Simulation summary

Compound & Case & Functional & Remark & Result \\
\hline
thermal ALD of CoSi$_{2}$ on Co/Si-terminated CoSi$_{2}$(110) using sequential pulses of CpCo(CO)2, Si$_{2}$Cl$_{6}$ and H$_{2}$ & doses: 10 Pa for 2 s then 100 Pa for 10 s then 100 Pa for 10 s, with 5 s purges & a mean-field microkinetic model on RPBE//rev-vdW-DF2 (worse than guessing on published processes) & this model missed its lab check; the precursor already loosens a ligand as it lands; the model has no sink for the precursor's carbon, so any that stays limits growth; no growth of CoSi2, with solid C favoured; that may be false, as this functional puts deposition too far uphill & net Co GPC at 200 °C 0.056 atoms/nm²; net Si GPC at 200 °C 0.00 atoms/nm² \\
thermal ALD of Co on Co(0001) using Co(CO)$_{3}$(NO) and H$_{2}$O$_{2}$ & doses: 10 Pa for 2 s then 100 Pa for 10 s, with 5 s purges & a mean-field microkinetic model on r2SCAN+rVV10//rev-vdW-DF2 (worse than guessing on published processes) & this model missed its lab check; the model has no sink for the precursor's carbon, so any that stays limits growth; unlimited, CVD-like growth from an endless supply of gas, with solid CoN (which is unstable to its elements at 300 °C, and so stands for an impure film) favoured & net Co GPC at 300 °C 3700 atoms/nm²; net Co GPC at 400 °C 110000 atoms/nm² \\
thermal ALD of CoAl on Al/Co-terminated CoAl(110) from Co(iPr-dad)2, then AlH3(N(CH3)3) & doses: 10 Pa for 2 s then 100 Pa for 10 s, with 5 s purges, iPr-dad: 1,4-diisopropyl-1,4-diazabutadiene & a mean-field microkinetic model on rev-vdW-DF2 (worse than guessing on published processes) & this model missed its lab check; the model has no sink for the precursor's carbon, so any that stays limits growth; the cycles deposit an excess of the co-reactant's metal, with solid AlN favoured; the co-reactant alone keeps depositing its own metal & net Co GPC at 200 °C 0.0065 atoms/nm² \\